First-principles data

Crystal & Space group & Theory & r2SCAN-calculated K$_{Reuss}$ at 300 K [GPa] & measured \\
\hline
L12 Ni$_{3}$Ge & - & r2SCAN, Reuss's bound at 300 K & 203.2 & - \\
monoclinic rhodium diarsenide & P2$_{1}$/c & r2SCAN, Reuss's bound at 300 K & 141.0 & - \\
rhombohedral ordered Mg$_{2}$Ge$_{0.5}$Si$_{0.5}$ & R$\bar{3}$m & r2SCAN, Reuss's bound at 300 K & 54.0 & - \\
tetragonal YCu$_{2}$Ge$_{2}$ & I4/mmm & r2SCAN, Reuss's bound at 300 K & 104.7 & - \\
orthorhombic ordered Ge$_{0.25}$Si$_{0.75}$O$_{2}$ & Immm & r2SCAN, Reuss's bound at 300 K & 272.6 & - \\
forsterite (dimagnesium silicate) & - & r2SCAN, Reuss's bound at 300 K & 122.8 & bulk modulus 128.6 GPa (forsterite, 298 K, adiabatic) \\
half-Heusler TiNiSb & - & r2SCAN, Reuss's bound at 300 K & 123.5 & - \\
cubic ordered Hf$_{0.5}$Zr$_{0.5}$Fe$_{2}$ & F$\bar{4}$3m & r2SCAN, Reuss's bound at 300 K & 140.8 & - \\
CaAl2Si6O16 & P1 & r2SCAN, Reuss's bound at 300 K & 59.3 & - \\
Cu2HgSnTe4 & I-42m & r2SCAN, Reuss's bound at 300 K & 46.5 & - \\
orthorhombic MoCoSi & Pnma & r2SCAN, Reuss's bound at 300 K & 236.7 & - \\
Hf8GeSi7 & P-1 & r2SCAN, Reuss's bound at 300 K & 151.2 & - \\